Crystal	Space group	Functional	Remark	Spin polarization near the Fermi level [%]
Pb2CrN2	I4/mmm	r²SCAN+rVV10	doubtful	80.65